DFT results

With rev-vdW-DF2, we obtain for the elementary step CCCHCO* + * → CHCC* + CO* on Ru(10-11) a C-C distance in the transition state (breaking bond) of 1.58 Å, a magnitude of the transition state's imaginary frequency (rigid slab) of 139 cm-1, a net Bader charge on the adsorbate in the transition state of -0.97 e and a zero-point correction to the forward barrier of -0.06 eV.